stannite-type Cu2CdSnS4: theory against experiment

Density. Calculations give 4.77 g/cm³ with r²SCANh, 4.76 g/cm³ with DFT (r2SCAN), 4.691 g/cm³ with hybrid DFT (HSE06), 4.866 g/cm³ with DFT (PBEsol), 4.621 g/cm³ with DFT (PBE) and 4.83 g/cm³ with r²SCAN+rVV10. Measurements give 4.766 g/cm³ (tetragonal, X-ray density), 4.75 g/cm³ (tetragonal), 4.778 g/cm³ (stannite, 300 K, X-ray) and 4.77 g/cm³ (tetragonal, calculated from X-ray cell).

Lattice constant a. Calculations give 5.584 Å with DFT (r2SCAN), 5.537 Å with DFT (PBEsol), 5.634 Å with DFT (PBE) and 5.618 Å with hybrid DFT (HSE06). Measurements give 5.587 Å (stannite, 300 K), 5.592 Å (tetragonal) and 5.586 Å (298 K).